Q: What does CCSD(T)//ωB97X-D3(BJ) give for the gas-phase dissociative ionization e⁻ + CHI3 → CI3 + H⁺ + 2 e⁻?
A: The 0 K thermochemical threshold energy is 17.45 eV.

Task: estimate the ωB97M-V//ωB97X-D3(BJ) result for the capture of a free electron by vapor-phase InH2(OH) with dissociation to InH2⁻ + OH (remark: not checked against measurements).
Answer: 0 K thermochemical threshold energy 2.57 eV

Task: estimate the B2GP-PLYP-D3(BJ)//ωB97X-D3(BJ) result for dissociative electron attachment to gas-phase TiF3(NH2) yielding F⁻ and TiF2(NH2) (remark: not checked against measurements).
Answer: 0 K thermochemical threshold energy 2.43 eV

Task: estimate the ωB97M-V//ωB97X-D3(BJ) result for dissociative electron ionisation of an isolated Nb(O)H3 molecule giving neutral NbH3, O⁺ and 2 outgoing electrons (remark: not checked against measurements; a structure keeps a stray imaginary mode).
Answer: 0 K thermochemical threshold energy 21.55 eV

Q: What does PBE0-D3(BJ)//ωB97X-D3(BJ) give for the gas-phase ion-pair formation e⁻ + nBuNH2 → NH2CH2CH2⁺ (rearranged) + C2H5⁻ + e⁻ (parent molecule: butylamine) (remark: not checked against measurements)?
A: The 0 K thermochemical threshold energy is 9.26 eV.

Q: What does PBE0-D3(BJ)//ωB97X-D3(BJ) give for dissociative electron attachment to gas-phase RhOF2 yielding O⁻ and RhF2 (remark: not checked against measurements)?
A: The 0 K thermochemical threshold energy is 1.66 eV.

Q: What does B2GP-PLYP-D3(BJ)//ωB97X-D3(BJ) give for the gas-phase dissociative ionization e⁻ + SiCl2(NMe2)2 → SiCl(NMe2)2 + Cl⁺ + 2 e⁻ (remark: not checked against measurements)?
A: The 0 K thermochemical threshold energy is 17.76 eV.

Q: What does PBE0-D3(BJ)//ωB97X-D3(BJ) give for the gas-phase ion-pair formation e⁻ + LaCl2(NEtMe) → LaCl2⁻ + NEtMe⁺ (rearranged) + e⁻ (remark: not checked against measurements)?
A: The 0 K thermochemical threshold energy is 7.81 eV.

Q: What does PBE0-D3(BJ)//ωB97X-D3(BJ) give for the gas-phase dissociative electron attachment e⁻ + Hdmae → (CH3)2NCH2CH2⁻ + OH (parent molecule: 2-dimethylaminoethanol) (remark: not checked against measurements)?
A: The 0 K thermochemical threshold energy is 3.87 eV.

Task: estimate the PBE0-D3(BJ)//ωB97X-D3(BJ) result for the gas-phase ion-pair formation e⁻ + AlH2(NHtBu) → AlH2⁻ + NHtBu⁺ (rearranged) + e⁻ (remark: not checked against measurements).
Answer: 0 K thermochemical threshold energy 8.10 eV

Q: What does CCSD(T)//ωB97X-D3(BJ) give for the gas-phase dissociative ionization e⁻ + ZrCl(OEt) → ZrCl⁺ + OEt + 2 e⁻ (remark: not checked against measurements; a ground state's spin is unsure; a structure keeps a stray imaginary mode)?
A: The 0 K thermochemical threshold energy is 11.93 eV.

Task: estimate the r2SCAN-D4//ωB97X-D3(BJ) result for the gas-phase dissociative ionization e⁻ + MoOBr3 → MoOBr2⁺ + Br + 2 e⁻ (remark: not checked against measurements).
Answer: 0 K thermochemical threshold energy 11.74 eV